DFT results

Calculations on Cd on Ce's site in ceria (CeO2) [Fm-3m] with HSE06 (remark: this charge state isn't settled) yield a nearest-neighbor Cd-O distance (charge state +4) of 1.98 Å, a Cd off-site displacement, q = +4 of 0.99 Å, a nearest-neighbor Cd-O distance (charge state +3) of 2.23 Å, a Cd off-site displacement, q = +3 of 0.48 Å, a nearest-neighbor Cd-O distance (charge state +1) of 2.20 Å and a Cd off-site displacement, q = +1 of 0.48 Å.